crystal & system & functional & remark & quadrupole coupling C_Q of ¹¹⁵In [MHz] & field-gradient asymmetry η \\
\hline
amorphous InGaZnO4 & In atom (bonded to 5 O; 2.87 Å from the defect) at an O vacancy (charge 0; the missing O was bonded to 1 In, 1 Ga and 1 Zn; nearest metals Zn at 1.7 Å, Ga at 1.7 Å, In at 2.5 Å, Ga at 2.6 Å and In at 2.9 Å) & r2SCAN & such values missed their lab check, which had only other elements; a learned potential made the glass; includes a lasting rearrangement of the glass & -241 & 0.06 \\